DFT results

Calculations on LaSF in R-3m with r²SCAN yield a Tr(κL)/3 at 300 K of 4.125 W m-1 K-1, a lattice thermal conductivity κ⊥ (normal to c) at 300 K of 4.558 W m-1 K-1, a κL,c(300 K) of 3.261 W m-1 K-1 and a mean κ_lat of the monoisotopic crystal at T = 300 K of 4.129 W m-1 K-1. With PET-OMat-S (machine-learned potential), we obtain for Al₃PSb₂ in Imm2 ((001)-plane biaxial strain: +1.5%) a Tr(κL)/3 at 300 K of 28.09 W m-1 K-1 and a mean κ_lat of the monoisotopic crystal at T = 300 K of 28.72 W m-1 K-1. Calculations on AlB2N3 in P63mc (at 4 GPa) with PET-OMAD-S (machine-learned potential) yield a Tr(κL)/3 at 300 K of 111.6 W m-1 K-1, a lattice thermal conductivity κ⊥ (normal to c) at 300 K of 131.2 W m-1 K-1, a κL,c(300 K) of 72.53 W m-1 K-1 and a mean κ_lat of the monoisotopic crystal at T = 300 K of 118.8 W m-1 K-1. Calculations on ScNiAs in F-43m ((001)-plane biaxial strain: -0.5%) with PET-OMat-S (machine-learned potential) yield a Tr(κL)/3 at 300 K of 14.56 W m-1 K-1, a lattice thermal conductivity κ⊥ (normal to c) at 300 K of 14.65 W m-1 K-1, a κL,c(300 K) of 14.39 W m-1 K-1 and a mean κ_lat of the monoisotopic crystal at T = 300 K of 15.02 W m-1 K-1. Calculations on TiGeO₄ in I-4m2 ((001)-plane biaxial strain: +1.2%) with PET-OMAD-S+D3(BJ) (machine-learned potential) yield a Tr(κL)/3 at 300 K of 17.86 W m-1 K-1, a lattice thermal conductivity κ⊥ (normal to c) at 300 K of 19.82 W m-1 K-1, a κL,c(300 K) of 13.95 W m-1 K-1 and a mean κ_lat of the monoisotopic crystal at T = 300 K of 18.12 W m-1 K-1. Calculations on ilmenite-type ZnSiO3 in R-3 with r²SCAN yield a Tr(κL)/3 at 300 K of 12.89 W m-1 K-1, a lattice thermal conductivity κ⊥ (normal to c) at 300 K of 14.68 W m-1 K-1, a κL,c(300 K) of 9.322 W m-1 K-1 and a mean κ_lat of the monoisotopic crystal at T = 300 K of 13.22 W m-1 K-1. Calculations on CuGaI4 in I-4 with PET-OMat-S+D3(BJ) (machine-learned potential) yield a Tr(κL)/3 at 300 K of 0.797 W m-1 K-1, a lattice thermal conductivity κ⊥ (normal to c) at 300 K of 0.677 W m-1 K-1, a κL,c(300 K) of 1.038 W m-1 K-1 and a mean κ_lat of the monoisotopic crystal at T = 300 K of 0.799 W m-1 K-1. With PET-OMat-S (machine-learned potential), we obtain for 2H-YCuO2 in P63/mmc (+0.8% biaxial strain in the (10-10) plane) a Tr(κL)/3 at 300 K of 16.98 W m-1 K-1, a lattice thermal conductivity κ⊥ (normal to c) at 300 K of 14.33 W m-1 K-1, a κL,c(300 K) of 22.29 W m-1 K-1 and a mean κ_lat of the monoisotopic crystal at T = 300 K of 17.11 W m-1 K-1. Calculations on Na₂BrCl in P4/nmm (4/4 superlattice) with PET-OMAD-S+D3(BJ) (machine-learned potential) yield a Tr(κL)/3 at 300 K of 3.013 W m-1 K-1, a lattice thermal conductivity κ⊥ (normal to c) at 300 K of 3.653 W m-1 K-1, a κL,c(300 K) of 1.733 W m-1 K-1 and a mean κ_lat of the monoisotopic crystal at T = 300 K of 3.034 W m-1 K-1. With PET-OMat-S+D3(BJ) (machine-learned potential), we obtain for GaAl₂N₃ in Immm a Tr(κL)/3 at 300 K of 25.80 W m-1 K-1 and a mean κ_lat of the monoisotopic crystal at T = 300 K of 26.00 W m-1 K-1. With PET-MAD-S 1.6 (machine-learned potential), we obtain for ZnO2 in Pa-3 a Tr(κL)/3 at 300 K of 11.13 W m-1 K-1 and a mean κ_lat of the monoisotopic crystal at T = 300 K of 11.36 W m-1 K-1. With r²SCAN, we obtain for beta-SiC a Tr(κL)/3 at 300 K of 487.4 W m-1 K-1 and a mean κ_lat of the monoisotopic crystal at T = 300 K of 570.1 W m-1 K-1. Measurements on SiC (F-43m) find a thermal conductivity of 4.9 W/(cm K) (β). Calculations on MgPb₂S₂Se in I4/mmm (pressurized to 4 GPa) with PET-OMAD-S (machine-learned potential) yield a Tr(κL)/3 at 300 K of 3.405 W m-1 K-1, a lattice thermal conductivity κ⊥ (normal to c) at 300 K of 3.754 W m-1 K-1, a κL,c(300 K) of 2.707 W m-1 K-1 and a mean κ_lat of the monoisotopic crystal at T = 300 K of 3.415 W m-1 K-1. With PET-MAD-S 1.6 (machine-learned potential), we obtain for ScGaAl₂N₄ in P4mm (pressurized to 4 GPa) a Tr(κL)/3 at 300 K of 9.343 W m-1 K-1, a lattice thermal conductivity κ⊥ (normal to c) at 300 K of 9.719 W m-1 K-1, a κL,c(300 K) of 8.591 W m-1 K-1 and a mean κ_lat of the monoisotopic crystal at T = 300 K of 9.365 W m-1 K-1. With PBEsol, we obtain for MgBeO2 in Pmc21 a Tr(κL)/3 at 300 K of 23.78 W m-1 K-1 and a mean κ_lat of the monoisotopic crystal at T = 300 K of 24.21 W m-1 K-1. With PBEsol, we obtain for Cd3Hg3S4Te2 in P3m1 (remark: doubtful) a Tr(κL)/3 at 300 K of 0.825 W m-1 K-1, a κL,c(300 K) of 0.369 W m-1 K-1 and a mean κ_lat of the monoisotopic crystal at T = 300 K of 0.833 W m-1 K-1.